First-principles data

[r2SCAN meta-GGA] Li3Pm2SmS6 in C2/m: me* = 0.47 m_0